{"compound": "Na2RhN", "space_group": "Immm", "method": "DFT (r2SCAN)", "bulk modulus K [GPa]": 61}
{"compound": "CsScTeSe", "space_group": "P-3m1", "method": "r2SCANh", "atomic volume [A^3/atom]": 32.4}
{"compound": "C40 chromium disilicide", "method": "DFT (r2SCAN)", "formation energy [eV atom⁻¹]": -0.25, "experiment": "formation enthalpy -100.5 kJ/mol (hexagonal, 298 K)"}
{"compound": "sodium nitrate", "space_group": "P21/m", "method": "r2SCAN+rVV10", "density [g cm⁻³]": 2.43, "energy above the convex hull of competing phases [meV/atom]": 31, "E_coh per atom [eV atom⁻¹]": 3.91, "experiment": "NaNO3 (R-3c): cohesive energy 1795.4 kJ/mol (298 K); NaNO3 (soda niter, R-3c): density 2.29 g/cm³ (from specific gravity)"}